With LDA, we obtain for Co5NiCu2 (P2/m) (remark: doubtful: it includes the strain energy of another functional's geometry) an energy of mixing from Ni3Cu and Co3Cu in the R-3m structure of 11.28 meV/atom.